DFT results

Q: What does r2SCAN+rVV10 give for the reaction O-H* + RuO4 → O-RuO3(OH)* on hydroxylated monoclinic HfO2(-111), with 2.3 terminal OH and 2.3 bridging OH per nm² (1.31 nm² cell) (remark: not checked against measurements; other bonds change too; the reference surface relaxed to a lower form; the surface rearranged as it relaxed)?
A: The reaction energy before product desorption, relative to the separated reactants is -1.07 eV.

Q: What does optB88-vdW//r2SCAN+rVV10 give for the reaction Ru(tmm)(CO)3 → Ru(tmm)(CO)2* + CO (Ru(tmm)(CO)3 = tricarbonyl(trimethylenemethane)ruthenium) on Si(100)-(2×1) with one Si–OH and one Si–H per dimer and all Si–OH sites along the same edge of the row (1.18 nm² surface unit cell) (remark: not checked against measurements)?
A: The reaction energy before product desorption, relative to the separated reactants is 0.57 eV, the energy of the separated products relative to the separated reactants is 0.83 eV and the desorption energy E_des of the gas-phase product is 0.25 eV.

Task: estimate the ωB97M-V//r2SCAN+rVV10 result for the reaction MoOCl4 → MoOCl4(Cl)* (in which the surface's Si-Cl bond parts, with what it took from the surface in brackets) on α-cristobalite SiO2(101) slab terminated with chlorine at 4.9 atoms/nm² (1.63 nm² surface unit cell) (remark: not checked against measurements).
Answer: reaction energy before product desorption, relative to the separated reactants 0.26 eV

Q: What does HSE06-D3(BJ)//r2SCAN+rVV10 give for the reaction Si(NCO)4 → SiC4N4O4* (in which the surface's Si-N bond parts) on a-Si3N4 with 4.3 NH2/nm² and 4.3 NH/nm² (1.16 nm² surface unit cell) (remark: not checked against measurements; its edge-sharing tetrahedra may be unusually reactive; one patch of a glass that a learned potential made; the reference surface relaxed to a lower form; the slab has a lower form; the surface rearranged as it relaxed)?
A: The reaction energy before product desorption, relative to the separated reactants is -2.08 eV.

Task: estimate the rev-vdW-DF2//r2SCAN+rVV10 result for the reaction Mo(CO)6 → Mo(CO)5* + CO* at a full inhibitor layer of trimethoxy(phenyl)silane (bound by SiPh(OMe)3 → SiC8H11O2* + CH3O*; 1.1 per nm²) on clean (100)-oriented TiN surface (1.78 nm² surface unit cell) (remark: not checked against measurements).
Answer: reaction energy before product desorption, relative to the separated reactants -1.42 eV

Q: What does RPBE//r2SCAN+rVV10 give for the reaction hexyne → C6H10* (in which its C bonds to the surface's O; hexyne = 3-hexyne) on model Ru native oxide: disordered RuO2 overlayer on Ru(0001), 3.8 OH per nm² (1.57 nm² surface unit cell) (remark: not checked against measurements; its electronic state is in doubt; one patch of a glass that a learned potential made)?
A: The annealed-surface reaction energy, separated reactants to adsorbed products is -1.93 eV.

Task: estimate the HSE06-D3(BJ)//r2SCAN+rVV10 result for the reaction Mo(MeCp)(CO)(NO)* + H2 → MoH(MeCp)(CO)(NO)* + H* (with that H on an atom that held the fragment, with further changes of bonds) on amorphous MoO3 with 4.1 OH per nm² (a model of molybdenum's native oxide), carrying the product of Mo(MeCp)(CO)2(NO) → Mo(MeCp)(CO)(NO)* + CO (1.46 nm² surface unit cell) (remark: not checked against measurements; its electronic state is in doubt; one patch of a glass that a learned potential made; other bonds change too; the precursor's own reaction is doubtful).
Answer: reaction energy before product desorption, relative to the separated reactants -0.87 eV

Task: estimate the rev-vdW-DF2//r2SCAN+rVV10 result for the reaction Ru(tmm)(CO)3 → C7H5O3Ru* + H* (by C-H scission; Ru(tmm)(CO)3 = tricarbonyl(trimethylenemethane)ruthenium) at a full inhibitor layer of benzenethiol (bound by PhSH → C6H5S* + ½ H2; 1.9 per nm²) on clean Ru(0001) (1.57 nm² surface unit cell) (remark: not checked against measurements; the inhibitors move aside, over an unknown barrier).
Answer: reaction energy before product desorption, relative to the separated reactants -0.15 eV

Task: estimate the r2SCAN+rVV10 result for the reaction Ru(acac)3 → C15H20O6Ru* + H* (by C-H scission; Ru(acac)3 = tris(acetylacetonato)ruthenium) on clean Pt(111) (1.67 nm² surface unit cell) (remark: not checked against measurements).
Answer: reaction energy before product desorption, relative to the separated reactants -3.21 eV

Task: estimate the rev-vdW-DF2//r2SCAN+rVV10 result for the reaction Hf(NMe2)4 → C8H23HfN4* + H* (by C-H scission; Hf(NMe2)4 = tetrakis(dimethylamido)hafnium) at a full inhibitor layer of 1,3-diisopropylimidazol-2-ylidene (bound by IiPr → IiPr*; 1.3 per nm²), less one molecule per cell, on bare Cu(111) (1.48 nm² cell) (remark: not checked against measurements; no path to this product was searched).
Answer: reaction energy before product desorption, relative to the separated reactants -0.61 eV

Q: What does rev-vdW-DF2//r2SCAN+rVV10 give for the reaction O-H* + MoF6 → O-MoF5* + HF on hydroxylated rutile SnO2(110), with 4.7 terminal OH and 4.7 bridging OH per nm² (1.29 nm² cell) (remark: not checked against measurements; sensitive to the slab's thickness)?
A: The E(separated products) − E(separated reactants), with the surface annealed is -0.24 eV.

Q: What does HSE06-D3(BJ)//r2SCAN+rVV10 give for the reaction Ru(C5H5)(CO)2* + H2 → RuH(CO)2* + CpH on amorphous TiO2 (4.1 OH/nm²) after O-H* + RuCpEt(CO)2 → O-Ru(C5H5)(CO)2* + C2H6 (1.46 nm² surface unit cell) (remark: not checked against measurements; one patch of a glass that a learned potential made)?
A: The reaction energy before product desorption, relative to the separated reactants is 0.56 eV.

Task: estimate the rev-vdW-DF2//r2SCAN+rVV10 result for the reaction Ru(CO)3(dmbd·H)* + H2 → RuH(CO)3(dmbd·H)* + H* (with that H on an atom that held the fragment) on amorphous WO3 with 4.1 OH per nm² (a model of tungsten's native oxide), carrying the product of O-H* + Ru(dmbd)(CO)3 → O-Ru(CO)3(dmbd·H)* (1.46 nm² surface unit cell) (remark: not checked against measurements; a product has no bond to the surface, and might desorb; one patch of a glass that a learned potential made; other bonds change too).
Answer: reaction energy before product desorption, relative to the separated reactants -0.10 eV

Q: What does optB88-vdW//r2SCAN+rVV10 give for the reaction F* + MoCl5 → Cl* + MoFCl4 at a full inhibitor layer of aniline (bound by aniline → aniline*; 0.9 per nm²) on Al2O3 (amorphous, 7.2 surface F per nm²) (1.11 nm² surface unit cell) (remark: not checked against measurements; one patch of a glass that a learned potential made; the slab has a lower form)?
A: The energy of the separated products relative to the separated reactants is 0.16 eV.

Q: What does r2SCAN+rVV10 give for the reaction Hf(OtBu)4 → Hf(OtBu)3* + OtBu* (with one of the surface's OH pulled off it and onto the Hf in the product's settled form; Hf(OtBu)4 = tetrakis(tert-butoxo)hafnium) on a-InGaZnO4 with a surface OH coverage of 6.9 per nm² (2.33 nm² surface unit cell) (remark: not checked against measurements; one patch of a glass that a learned potential made; the slab has a lower form)?
A: The annealed-surface reaction energy, separated reactants to adsorbed products is -1.82 eV.

Task: estimate the HSE06-D3(BJ)//r2SCAN+rVV10 result for the reaction Ru(CO)3(C4H5)* + H2 → Ru(CO)2(C4H5)(H2)* + CO on wurtzite CoO(0001) with 5.7 bridging OH per nm² (a model of cobalt's native oxide), carrying the product of Ru(tmm)(CO)3 → C7H5O3Ru* + H* (by C-H scission, and then H2O leaves to the gas, taking the surface's OH with it) (1.40 nm² surface unit cell) (remark: not checked against measurements; the precursor's own reaction is doubtful).
Answer: reaction energy before product desorption, relative to the separated reactants 2.07 eV, energy of the separated products relative to the separated reactants 2.06 eV and desorption energy E_des of the gas-phase product -0.01 eV